First-principles data

Fe4O3F5 in Amm2 | DFT (LDA) | density of states within about 0.4 eV of the Fermi level: 0.421 states/eV per atom | spin polarisation near the Fermi level: -12.89 % | largest spin moment on one atom: 3.663 μB
NbSnS$_{3}$Se in P3m1, #156, Nb$_{\mathrm{i}}$ (q = 0), supercell of 24 atoms | r2SCAN+rVV10 | density of states within about 0.4 eV of the Fermi level: 0.515 states/eV per atom
Ti$_{2}$GeSiO$_{8}$ in C2, #5, V$_{\mathrm{O}}$ (q = 0) (site 2 of 4), 24-atom supercell, elemental reference states | rSCAN (remark: doubtful: it includes the strain energy of another functional's geometry) | formation energy: 5.8 eV
tetragonal germanium dioxide, N$_{\mathrm{O}}$, on 1 of 16 sublattice sites | optB88-vdW | net spin moment of the cell: 1 μB | largest spin moment on one atom: 0.726 μB
ordered Sn$_{0.5}$Ge$_{0.5}$ in R-3m, #166 | DFT-PBE | volume: 30 Å³/atom
CoPt$_{2}$Ni in P2/m, #10, V$_{\mathrm{Ni}}$ (q = 0), 32-atom supercell, elemental reference states | MACE-MPA-0 (machine-learned potential) | formation energy: 1.2 eV
niobium disulfide in P4$_{2}$/mnm, #136, (001) face, slab thickness = 8.2 Å | DFT-PBEsol | work function: 4.8 eV
NbWSe$_{4}$ in Cm, #8, ultrathin sheet, 2-layer stack | PBE+D3(BJ) | mean distance to the nearest neighbour: 2.545 Å | height between the outermost atoms: 9.720 Å | mean spacing of the layers: 6.257 Å
Ag$_{2}$CuAl$_{2}$ in Immm, #71, (001) face, slab thickness = 13.6 Å | EAM (force field) | surface energy: 1.2 J/m2
Si$_{2}$CGe in I-42d, #122, (110) face, slab thickness = 3.5 Å | LAK | electron affinity: 4.2 eV
CoCuAl in F-43m, (110) surface, 9.7 Å film | DFT-PBE | density of states within about 0.2 eV of the Fermi level: 0.828 states/eV per atom | spin polarisation near the Fermi level: -44.48 % | largest spin moment on one atom: 1.134 μB
BN in F-43m, (110) surface, 16.6 Å film | PBE0@PBE | electron affinity: 3.3 eV; vs expt.: BN (cubic, F-43m): electron affinity -0.3 eV